natisite-type TiLi$_2$SiO$_5$
functional: r²SCAN+D4
heat of formation: -2.99 eV atom⁻¹

BaNaBO$_3$ (C2/m)
functional: HSE06 hybrid DFT
heat of formation: -2.60 eV atom⁻¹

RbCs$_6$S$_3$ (R$\bar{3}$)
functional: DFT (PBE)
heat of formation: -0.89 eV atom⁻¹

VUN$_3$ (Pnma)
functional: r2SCAN meta-GGA
heat of formation: -1.34 eV atom⁻¹

V$_2$AlMg$_2$O$_6$ (C2/m)
functional: r²SCAN+rVV10
heat of formation: -2.83 eV atom⁻¹

Na$_2$PbC$_2$O$_6$ (R$\bar{3}$)
functional: r2SCAN meta-GGA
heat of formation: -1.68 eV atom⁻¹

FeKPO$_4$ (P$\bar{1}$)
functional: r²SCAN+U
heat of formation: -2.31 eV atom⁻¹

HgBaGeSe$_4$ (Ama2)
functional: DFT (PBE)
heat of formation: -0.83 eV atom⁻¹

Au3SBr (R3m)
functional: vdW-DF3-opt2
heat of formation: 0.06 eV atom⁻¹

Ru$_3$As$_4$Te$_2$ (P2$_1$/c)
functional: r2SCAN meta-GGA
heat of formation: -0.46 eV atom⁻¹

Fe$_2$MnO$_2$F$_4$ (Pbcn)
functional: r²SCAN+U+rVV10
heat of formation: -2.41 eV atom⁻¹

CsBaLaWO6 (F-43m)
functional: r2SCAN meta-GGA
heat of formation: -2.87 eV atom⁻¹